DFT results

Within PBE, tantalum pentoxide (Ta₂O₅) in Cmmm, No. 65 (-1% strain applied along the [010] axis) is found to have a longest Ta–neighbour distance in the first coordination sphere of 2.205 angstrom and a mean lateral strain ε_lat of 0.285 %.
Within PBE, Hf₂TaNbC₄ in C2/m, No. 12 ((001)-plane biaxial strain: -1.5%) is found to have a longest Ta–neighbour distance in the first coordination sphere of 2.255 angstrom and an out-of-plane strain ε_⊥ for the (001) orientation of 0.748 %.
LaTaN₂O in Fmmm, No. 69 was studied in r²SCAN, where its longest Ta–neighbour distance in the first coordination sphere equals 2.068 angstrom.
Ta3W4Ag in Pm (at 5 GPa) was studied in PBE, where its longest Ta–neighbour distance in the first coordination sphere equals 3.243 angstrom and its relative volume change equals -2.059 %.